[GGA-PBEsol] ordered Cd0.5Zn0.5Se0.5Te0.5 [Cm], neutral antisite Cd on the Te sublattice (CdTe) (site 2 of 3), 24-atom cell, from the pure elements: formation energy = 2.62 eV
[GGA-PBE] ordered LiTa0.5Nb0.5O3 [Amm2], neutral antisite Nb on the Li sublattice (NbLi), 30-atom cell, from the pure elements: formation energy = 3.46 eV
[PBE+D3(BJ)] ordered ZnS0.2Se0.6Te0.2 [Imm2], neutral Se vacancy (VSe) (site 2 of 3), 30-atom cell, from the pure elements (remark: doubtful: it includes the strain energy of another functional's geometry): formation energy = 3.65 eV
[MACE-MPA-0 (machine-learned potential)] Ti2Pt2AlAs [Pmn21], neutral As-on-Al antisite, 24-atom cell, from the pure elements: formation energy = 0.25 eV
[r²SCAN+rVV10] SnGe3S2Se2 [Pm], neutral Ge-on-S antisite (next to 1 Ge and 2 Sn), 32-atom cell, from the pure elements (remark: doubtful: it includes the strain energy of another functional's geometry): formation energy = 2.87 eV
[MACE-MPA-0 (machine-learned potential)] Fe4CoNi3 [Cmmm], neutral antisite Ni on the Fe sublattice (NiFe), 32-atom cell, from the pure elements: formation energy = -0.15 eV
[LAK] MoSi3C4 [P3m1], neutral C vacancy (VC) (site 1 of 4), 32-atom cell, from the pure elements (remark: doubtful: it includes the strain energy of another functional's geometry): formation energy = 0.58 eV
[r²SCAN] TiNbAlC [P-6m2], neutral interstitial He (He_i), 32-atom cell, from the pure elements: formation energy = 3.11 eV
[GGA-PBEsol] Na4SnO4 [P-1], neutral interstitial Cu (Cu_i), 36-atom cell, from the pure elements: formation energy = 2.45 eV
[GGA-PBEsol] ordered In0.5Ga0.5N [P3m1], neutral In vacancy (VIn), 36-atom cell, from the pure elements: formation energy = 6.18 eV
[LDA] ordered AlP0.2As0.8 [R3m], neutral antisite P on the As sublattice (PAs) (site 3 of 4), 40-atom cell, from the pure elements (remark: doubtful: it includes the strain energy of another functional's geometry): formation energy = -0.21 eV
[GGA-PBE] Li4Mg2SiSn [Cmm2], neutral Li vacancy (site 1 of 5), 32-atom cell, from the pure elements (remark: doubtful: it includes the strain energy of another functional's geometry): formation energy = 0.12 eV
[LDA] In2Si2O7 [C2/m], neutral antisite Si on the In sublattice (SiIn), 33-atom cell, from the pure elements (remark: doubtful: it includes the strain energy of another functional's geometry): formation energy = 0.15 eV
[r²SCAN] InGa2P3 [P6_3mc], neutral antisite In on the Ga sublattice (InGa) (site 2 of 2), 36-atom cell, from the pure elements: formation energy = 0.27 eV
[GGA-PBE] KICl2 [P2_1/c], neutral antisite Cl on the I sublattice (ClI) (3-fold site), 32-atom cell, from the pure elements (remark: doubtful: it includes the strain energy of another functional's geometry): formation energy = 0.36 eV
[AM05] Pb2Pd3As [R-3m], neutral antisite Pb on the Pd sublattice (PbPd), 24-atom cell, from the pure elements (remark: doubtful: it includes the strain energy of another functional's geometry): formation energy = 0.77 eV
[GGA-PBE] GaB2As3 [Cm], neutral B vacancy, 30-atom cell, from the pure elements: formation energy = 1.42 eV
[revPBE+D3(BJ)] Li3AsO4 [Pmn21], neutral O vacancy (site 3 of 3), 32-atom cell, from the pure elements (remark: doubtful: it includes the strain energy of another functional's geometry): formation energy = 3.14 eV
[GGA-PBEsol] NaSbSeTe [R3m], neutral antisite Sb on the Na sublattice (SbNa), 28-atom cell, from the pure elements: formation energy = 2.26 eV
[GGA-PBE] Al5GaAs2Sb4 [C2], neutral Al vacancy (VAl) (site 5 of 5), 36-atom cell, from the pure elements (remark: doubtful: it includes the strain energy of another functional's geometry): formation energy = 2.27 eV
[LDA] Hf3N4 [I-43d], neutral Hf vacancy (VHf), 28-atom cell, N-rich (remark: doubtful: it includes the strain energy of another functional's geometry): formation energy = 7.92 eV
[GGA-PBEsol] ordered GaAs0.5P0.5 [P3m1], neutral antisite As on the P sublattice (AsP) (site 3 of 3), 36-atom cell, from the pure elements: formation energy = 0.16 eV
[GGA-PBEsol] Sr2CrO4Cl [Pbcm], neutral O vacancy (site 2 of 2), 32-atom cell, from the pure elements: formation energy = 4.57 eV
[SevenNet-l3i5+D3(BJ) (machine-learned potential)] ordered Hf0.5Zr0.5O2 [Pc], neutral O vacancy (VO) (site 4 of 4), 24-atom cell, from the pure elements: formation energy = 6.75 eV